SnCd<sub>2</sub>O<sub>4</sub> in Pbam; evGW0@r2SCAN; theoretical largest gap near E<sub>F</sub> 1.698 eV; theoretical occupied-unoccupied gap 1.698 eV
KNbO3 in Fd-3m; hybrid DFT (HSE06); theoretical largest gap near E<sub>F</sub> 4.638 eV; theoretical occupied-unoccupied gap 4.638 eV